Calculated properties

## NiFe2 in Fm-3m
r2SCAN+rVV10 results
remark: without LO-TO splitting
highest optical phonon frequency at Γ: 289 cm^-1